First-principles data

We ran HISS on the Ca-vacancy pair (Ca_Ga–V_Ga) in monoclinic Ga2O3 (on the Ga site with 4 O neighbours at a mean 1.84 Å and the Ga site with 6 O neighbours at a mean 2.00 Å, net spin 0 μB at charge -2 and 1 μB at charge -3, in a metastable form at charge -2) (remark: one charge is never the lowest (negative U); may be a broken-symmetry spin state; the pair isn't bound at some charges; an unsure charge correction; the host also self-traps holes; such barriers missed their lab check, and real ones can be far lower) and found that its Marcus hole-capture barrier, q = -3 is 0.11 eV.